Task: estimate the r2SCAN with semicore states result for an O atom (bonded to 2 In and 2 Ga at 1.93 to 2.46 Å) in amorphous ternary oxide containing indium and gallium in a mole ratio of 2 to 1 (defect-free, quenched sample 6) (remark: such values missed their lab check; a learned potential made the glass).
Answer: ¹⁷O C_Q -4.42 MHz

Task: estimate the LAK on r2SCAN geometries result for an O atom (bonded to 2 In and 1 Zn; 3.49 Å from the defect) at an O vacancy with one H 3.4 Å away (charge -1; as H on metal; the missing O was bonded to 2 Ga and 2 Zn; the metals nearest to the vacant site are Zn at 1.3 Å, Zn at 1.6 Å, Ga at 2.3 Å, In at 2.8 Å and Ga at 3.2 Å) in InGaZnO4 (amorphous, quench rate = 3 K/ps) (remark: such values missed their lab check; a learned potential made the glass; it may ionize in a larger cell; metals trap two of the electrons, and in HSE06 such forms are almost never as stable as charge +1).
Answer: ¹⁷O C_Q 5.87 MHz

Q: What does r2SCAN with semicore states give for an O atom (bonded to 4 Zn at 1.90 to 2.27 Å) in amorphous 1:1:4 indium-gallium-zinc oxide (defect-free, quenched sample 5) (remark: such values missed their lab check; a learned potential made the glass)?
A: The ¹⁷O C_Q is -2.07 MHz.

Task: estimate the HSE06 on r2SCAN geometries result for an O atom (bonded to 2 Ga and 1 Zn; 3.89 Å from the defect) at an O vacancy (charge +2; the missing O was bonded to 2 Ga and 1 Zn; nearest metals Zn at 2.0 Å, Ga at 2.4 Å, Ga at 3.0 Å, Zn at 3.5 Å and In at 3.6 Å) in amorphous 1:4:1 indium-gallium-zinc oxide (remark: such values missed their lab check; a learned potential made the glass).
Answer: ¹⁷O C_Q 5.95 MHz

Q: What does HSE06 on r2SCAN geometries give for an O atom (bonded to 1 In, 1 Ga and 2 Zn; 3.70 Å from the defect) at interstitial H (charge -1; as a hydroxyl; nearest metals Ga at 2.5 Å, In at 2.6 Å, Zn at 2.6 Å, Zn at 3.0 Å and In at 3.1 Å) in amorphous In-Ga-Zn oxide (In:Ga:Zn = 3:2:1) (remark: such values missed their lab check; a learned potential made the glass; it may ionize in a larger cell; metals trap two of the electrons, and in HSE06 such forms are almost never as stable as charge +1; includes a lasting rearrangement of the glass)?
A: The ¹⁷O C_Q is 2.51 MHz.

Task: estimate the r²SCAN result for an O atom (bonded to 1 In, 1 Ga and 2 Zn; 2.99 Å from the defect) at an O vacancy with one H 3.0 Å away (charge -1; as H on metal; the missing O was bonded to 2 Ga and 1 Zn; the metals nearest to the vacant site are Zn at 1.8 Å, In at 2.0 Å, In at 2.5 Å, Ga at 3.3 Å and Ga at 3.5 Å) in amorphous In-Ga-Zn oxide (In:Ga:Zn = 2:3:1) (remark: such values missed their lab check; a learned potential made the glass; metals trap two of the electrons, and in HSE06 such forms are almost never as stable as charge +1; includes a lasting rearrangement of the glass; the sign means little, as η is near 1).
Answer: ¹⁷O C_Q -2.62 MHz and EFG asymmetry parameter η 0.98

Q: What does LAK on r2SCAN geometries give for an O atom (bonded to 3 In and 1 Zn; 3.49 Å from the defect) at an O vacancy holding two H (charge +2; as one H on metal and a hydroxyl; the missing O was bonded to 3 In and 1 Ga; nearest metals Ga at 1.8 Å, In at 2.2 Å, In at 2.5 Å, In at 2.8 Å and In at 3.6 Å) in amorphous 10:1:1 indium-gallium-zinc oxide (remark: such values missed their lab check; a learned potential made the glass; includes a lasting rearrangement of the glass)?
A: The ¹⁷O C_Q is 3.18 MHz.

Q: What does HSE06 on r2SCAN geometries give for an O atom (bonded to 1 Ga and 3 Zn; 3.29 Å from the defect) at interstitial H (charge +1; as a hydroxyl; nearest metals Zn at 2.4 Å, Ga at 2.4 Å, Ga at 2.5 Å, Zn at 2.6 Å and Ga at 2.7 Å) in amorphous ternary oxide containing gallium and zinc in a mole ratio of 2 to 1 (remark: such values missed their lab check; a learned potential made the glass)?
A: The ¹⁷O C_Q is -1.57 MHz.